- H at an interstitial site in a-InGaZnO₄, realization no. 1 of the 168-atom cell: r²SCAN (remark: a learned potential made the glass; not checked against measurements) mean energy over all O sites, relative to the most stable form found (charge +1) 0.80 eV, standard deviation of the energy over all O sites (charge +1) 0.36 eV